Simulation summary

MgAu2SnSe4 (I-4) | r2SCAN+rVV10 | D_calc: 6.66 g cm⁻³ | crystal binding energy relative to isolated atoms: 3.36 eV per atom | density of states at the Fermi level: 0.005 per eV per atom
La2MgNi2 (P4/mbm) | r2SCAN, Reuss's bound at 300 K | r2SCAN Reuss-averaged bulk modulus at room temperature: 53.1 GPa
Li5SbO5 (C2/m) | r2SCAN | D_calc: 3.69 g cm⁻³ | signed distance to the hull of all other phases (positive above): -17 meV atom⁻¹ | crystal binding energy relative to isolated atoms: 4.28 eV per atom
ScSbO4 (I41md) | HSE06 | net magnetization: 0.0 μB/atom